DFT results

[r²SCAN] Al (space group Fm-3m, cubic), cleavage fracture on a (111) plane decorated with Mo_Al substitutional defects, 1 Mo per 4 primitive in-plane unit cells (planar density 3.63 × 10¹⁴ cm⁻²), electrically neutral cell, fracture plane between layers initially 2.30 Å apart: energy per unit area to pull the two half-crystals rigidly apart by 0.25 Å = 0.183 J m⁻², energy per unit area to pull the two half-crystals rigidly apart by 0.45 Å = 0.482 J m⁻², energy per unit area to pull the two half-crystals rigidly apart by 0.51 Å = 0.580 J m⁻², energy per unit area to pull the two half-crystals rigidly apart by 0.65 Å = 0.806 J m⁻², energy per unit area to pull the two half-crystals rigidly apart by 0.9 Å = 1.165 J m⁻², energy per unit area to pull the two half-crystals rigidly apart by 1.4 Å = 1.659 J m⁻²
[r²SCAN] Cu (space group Fm-3m, cubic), cleavage fracture on a (111) plane decorated with In_Cu substitutional defects, 1 In per 4 primitive in-plane unit cells (planar density 4.52 × 10¹⁴ cm⁻²), electrically neutral cell, fracture plane between layers initially 2.06 Å apart: energy per unit area to pull the two half-crystals rigidly apart by 0.25 Å = 0.244 J m⁻², energy per unit area to pull the two half-crystals rigidly apart by 0.45 Å = 0.587 J m⁻², energy per unit area to pull the two half-crystals rigidly apart by 0.65 Å = 0.939 J m⁻², energy per unit area to pull the two half-crystals rigidly apart by 0.9 Å = 1.330 J m⁻², energy per unit area to pull the two half-crystals rigidly apart by 1.4 Å = 1.884 J m⁻², energy per unit area to pull the two half-crystals rigidly apart by 2.2 Å = 2.304 J m⁻²